Calculated properties

PBEsol on r2SCAN+rVV10 geometries run on slab model of the tetragonal Hf₀.₅Zr₀.₅O₂ (101) surface (P42/nmc, free-standing, 6 cation layers), indexed on a 3.6 × 3.6 × 5.2 Å cell, Hf and Zr in alternate planes, bare, doped with 2 N for O and 1 O vacancy per 45 Å² cell, dopants in the middle layers (remark: not checked against measurements; the doped film is only metastable) finished: nitrogen doping energy ΔE for film + NH₃ → doped film + H₂O = 2.649 eV per N, unsigned change in vacuum-level step relative to the undoped film = 0.46 eV
LDA on r2SCAN+rVV10 geometries run on free-standing (001) slab of polar orthorhombic (Pca21) ZrO₂ with 6 cation layers, polar axis c, 1×2 cell, with 2 × (OH⁻ added on the positive face and H⁺ added on the negative face), doped with 2 N for O and 1 O vacancy per 53 Å² cell, dopants in the outermost cation layer at the polarization's positive face (remark: not checked against measurements; includes a lasting rearrangement of the host) finished: nitrogen doping energy ΔE for film + NH₃ → doped film + H₂O = 2.044 eV per N
LDA on r2SCAN+rVV10 geometries run on free-standing (001) slab of polar orthorhombic (Pca21) HfO₂ with 6 cation layers, polar axis c, 1×2 cell, with 2 × (OH⁻ added on the positive face and H⁺ added on the negative face), doped with 1 N for O and 1 F for O per 52 Å² cell, dopants in the outermost cation layer at the polarization's negative face (remark: not checked against measurements) finished: solution energy (taking up HF and NH3 and giving off H2O) = 0.120 eV per N